isolated system of one neutral platinum atom and one neutral mercury atom, unrestricted formalism, lowest electronic state obtained
functional: scalar-relativistic r²SCAN
expectation value of S² at a separation of 0.45 Å: 1.90
expectation value of S² at a separation of 0.5 Å: 0.00
expectation value of S² at a separation of 0.6 Å: 0.00
expectation value of S² at a separation of 0.7 Å: 0.00
expectation value of S² at a separation of 0.8 Å: 0.00
expectation value of S² at a separation of 0.9 Å: 0.00

isolated system of one neutral cobalt atom and one neutral yttrium atom, unrestricted formalism, lowest electronic state obtained
functional: scalar-relativistic r²SCAN
expectation value of S² at a separation of 0.25 Å: 0.00
expectation value of S² at a separation of 0.3 Å: 2.01
expectation value of S² at a separation of 0.35 Å: 2.02
expectation value of S² at a separation of 0.4 Å: 2.01
expectation value of S² at a separation of 0.45 Å: 2.01
expectation value of S² at a separation of 0.5 Å: 2.09

isolated system of one neutral tellurium atom and one neutral mercury atom, unrestricted formalism, lowest electronic state obtained
functional: scalar-relativistic r²SCAN
expectation value of S² at a separation of 1.5 Å: 0.00
expectation value of S² at a separation of 1.6 Å: 0.00
expectation value of S² at a separation of 1.8 Å: 0.00
expectation value of S² at a separation of 2 Å: 0.00
expectation value of S² at a separation of 2.2 Å: 0.00
expectation value of S² at a separation of 2.4 Å: 0.00

isolated system of one neutral tin atom and one neutral rhenium atom, unrestricted formalism, lowest electronic state obtained
functional: scalar-relativistic r²SCAN
expectation value of S² at a separation of 0.4 Å: 3.76
expectation value of S² at a separation of 0.45 Å: 1.76
expectation value of S² at a separation of 0.5 Å: 3.76
expectation value of S² at a separation of 0.6 Å: 0.75
expectation value of S² at a separation of 0.7 Å: 0.75
expectation value of S² at a separation of 0.8 Å: 0.75

isolated system of one neutral nickel atom and one neutral lutetium atom, unrestricted formalism, lowest electronic state obtained
functional: scalar-relativistic r²SCAN
expectation value of S² at a separation of 0.7 Å: 3.75
expectation value of S² at a separation of 0.8 Å: 3.76
expectation value of S² at a separation of 0.9 Å: 0.79
expectation value of S² at a separation of 1 Å: 0.80
expectation value of S² at a separation of 1.1 Å: 0.82
expectation value of S² at a separation of 1.2 Å: 0.85

isolated system of one neutral arsenic atom and one neutral barium atom, unrestricted formalism, lowest electronic state obtained
functional: scalar-relativistic r²SCAN
expectation value of S² at a separation of 2.2 Å: 0.76
expectation value of S² at a separation of 2.4 Å: 0.76

isolated system of one neutral arsenic atom and one neutral palladium atom, unrestricted formalism, lowest electronic state obtained
functional: scalar-relativistic r²SCAN
expectation value of S² at a separation of 0.3 Å: 1.76
expectation value of S² at a separation of 0.35 Å: 0.75
expectation value of S² at a separation of 0.4 Å: 0.75
expectation value of S² at a separation of 0.45 Å: 0.76
expectation value of S² at a separation of 0.5 Å: 0.76
expectation value of S² at a separation of 0.6 Å: 0.76

isolated system of one neutral molybdenum atom and one neutral tellurium atom, unrestricted formalism, lowest electronic state obtained
functional: scalar-relativistic r²SCAN
expectation value of S² at a separation of 2.4 Å: 6.34

isolated system of one neutral sulfur atom and one neutral platinum atom, unrestricted formalism, lowest electronic state obtained
functional: scalar-relativistic r²SCAN
expectation value of S² at a separation of 0.7 Å: 0.00
expectation value of S² at a separation of 0.8 Å: 0.00
expectation value of S² at a separation of 0.9 Å: 2.01
expectation value of S² at a separation of 1 Å: 2.01
expectation value of S² at a separation of 1.1 Å: 2.01
expectation value of S² at a separation of 1.2 Å: 2.01

isolated system of one neutral potassium atom and one neutral lutetium atom, unrestricted formalism, lowest electronic state obtained
functional: scalar-relativistic r²SCAN
expectation value of S² at a separation of 0.3 Å: 2.01
expectation value of S² at a separation of 0.35 Å: 2.01
expectation value of S² at a separation of 0.4 Å: 2.01
expectation value of S² at a separation of 0.45 Å: 0.00
expectation value of S² at a separation of 0.5 Å: 0.00
expectation value of S² at a separation of 0.6 Å: 0.00

an isolated pair of neutral Be and K atoms, lowest electronic state found, spin-unrestricted
functional: scalar-relativistic r²SCAN
expectation value of S² at a separation of 0.07 Å: 8.75
expectation value of S² at a separation of 0.1 Å: 3.76
expectation value of S² at a separation of 0.125 Å: 3.75
expectation value of S² at a separation of 0.15 Å: 3.75
expectation value of S² at a separation of 0.2 Å: 3.75
expectation value of S² at a separation of 0.25 Å: 3.75

isolated system of one neutral hydrogen atom and one neutral fluorine atom, unrestricted formalism, lowest electronic state obtained
functional: scalar-relativistic r²SCAN
expectation value of S² at a separation of 0.05 Å: 0.00
expectation value of S² at a separation of 0.07 Å: 0.00
expectation value of S² at a separation of 0.1 Å: 0.00
expectation value of S² at a separation of 0.125 Å: 0.00
expectation value of S² at a separation of 0.15 Å: 0.00
expectation value of S² at a separation of 0.2 Å: 0.00

an isolated pair of neutral Li and Br atoms, lowest electronic state found, spin-unrestricted
functional: scalar-relativistic r²SCAN
expectation value of S² at a separation of 0.8 Å: 0.00
expectation value of S² at a separation of 0.9 Å: 0.00
expectation value of S² at a separation of 1 Å: 0.00
expectation value of S² at a separation of 1.1 Å: 0.00
expectation value of S² at a separation of 1.2 Å: 0.00
expectation value of S² at a separation of 1.3 Å: 0.00

isolated system of one neutral boron atom and one neutral gallium atom, unrestricted formalism, lowest electronic state obtained
functional: scalar-relativistic r²SCAN
expectation value of S² at a separation of 0.35 Å: 0.00
expectation value of S² at a separation of 0.4 Å: 0.00
expectation value of S² at a separation of 0.45 Å: 0.00
expectation value of S² at a separation of 0.5 Å: 0.00
expectation value of S² at a separation of 0.6 Å: 2.01
expectation value of S² at a separation of 0.7 Å: 2.01

isolated system of one neutral phosphorus atom and one neutral sulfur atom, unrestricted formalism, lowest electronic state obtained
functional: scalar-relativistic r²SCAN
expectation value of S² at a separation of 0.9 Å: 0.77
expectation value of S² at a separation of 1 Å: 0.76
expectation value of S² at a separation of 1.1 Å: 0.76
expectation value of S² at a separation of 1.2 Å: 0.76
expectation value of S² at a separation of 1.3 Å: 0.76
expectation value of S² at a separation of 1.4 Å: 0.76

isolated system of one neutral fluorine atom and one neutral cobalt atom, unrestricted formalism, lowest electronic state obtained
functional: scalar-relativistic r²SCAN
expectation value of S² at a separation of 0.9 Å: 2.00
expectation value of S² at a separation of 1 Å: 2.01
expectation value of S² at a separation of 1.1 Å: 2.01
expectation value of S² at a separation of 1.2 Å: 2.01
expectation value of S² at a separation of 1.3 Å: 2.01
expectation value of S² at a separation of 1.4 Å: 2.01

isolated system of one neutral beryllium atom and one neutral manganese atom, unrestricted formalism, lowest electronic state obtained
functional: scalar-relativistic r²SCAN
expectation value of S² at a separation of 0.1 Å: 0.75
expectation value of S² at a separation of 0.125 Å: 0.75
expectation value of S² at a separation of 0.15 Å: 0.75
expectation value of S² at a separation of 0.2 Å: 0.75
expectation value of S² at a separation of 0.25 Å: 0.75
expectation value of S² at a separation of 0.3 Å: 0.75

an isolated pair of neutral I and Hg atoms, lowest electronic state found, spin-unrestricted
functional: scalar-relativistic r²SCAN
expectation value of S² at a separation of 0.4 Å: 3.76
expectation value of S² at a separation of 0.45 Å: 3.76
expectation value of S² at a separation of 0.5 Å: 3.76
expectation value of S² at a separation of 0.6 Å: 3.76
expectation value of S² at a separation of 0.7 Å: 3.76
expectation value of S² at a separation of 0.8 Å: 3.76

isolated system of one neutral hydrogen atom and one neutral krypton atom, unrestricted formalism, lowest electronic state obtained
functional: scalar-relativistic r²SCAN
expectation value of S² at a separation of 2 Å: 0.75
expectation value of S² at a separation of 2.2 Å: 0.75
expectation value of S² at a separation of 2.4 Å: 0.75
expectation value of S² at a separation of 2.6 Å: 0.75

isolated system of one neutral germanium atom and one neutral hafnium atom, unrestricted formalism, lowest electronic state obtained
functional: scalar-relativistic r²SCAN
expectation value of S² at a separation of 0.35 Å: 2.01
expectation value of S² at a separation of 0.4 Å: 0.00
expectation value of S² at a separation of 0.45 Å: 0.00
expectation value of S² at a separation of 0.5 Å: 0.00
expectation value of S² at a separation of 0.6 Å: 2.01
expectation value of S² at a separation of 0.7 Å: 2.01

an isolated pair of neutral C and I atoms, lowest electronic state found, spin-unrestricted
functional: scalar-relativistic r²SCAN
expectation value of S² at a separation of 1.8 Å: 0.76
expectation value of S² at a separation of 2 Å: 0.76

isolated system of one neutral strontium atom and one neutral palladium atom, unrestricted formalism, lowest electronic state obtained
functional: scalar-relativistic r²SCAN
expectation value of S² at a separation of 1.3 Å: 0.00
expectation value of S² at a separation of 1.4 Å: 0.00
expectation value of S² at a separation of 1.5 Å: 0.00
expectation value of S² at a separation of 1.6 Å: 0.00
expectation value of S² at a separation of 1.8 Å: 0.00
expectation value of S² at a separation of 2 Å: 0.00

isolated system of one neutral potassium atom and one neutral tantalum atom, unrestricted formalism, lowest electronic state obtained
functional: scalar-relativistic r²SCAN
expectation value of S² at a separation of 0.3 Å: 2.01
expectation value of S² at a separation of 0.35 Å: 2.01
expectation value of S² at a separation of 0.4 Å: 2.05
expectation value of S² at a separation of 0.45 Å: 2.04
expectation value of S² at a separation of 0.5 Å: 2.03
expectation value of S² at a separation of 0.6 Å: 2.01

isolated system of one neutral neon atom and one neutral calcium atom, unrestricted formalism, lowest electronic state obtained
functional: scalar-relativistic r²SCAN
expectation value of S² at a separation of 0.4 Å: 2.00
expectation value of S² at a separation of 0.45 Å: 2.00
expectation value of S² at a separation of 0.5 Å: 2.62
expectation value of S² at a separation of 0.6 Å: 2.00
expectation value of S² at a separation of 0.7 Å: 2.00
expectation value of S² at a separation of 0.8 Å: 2.00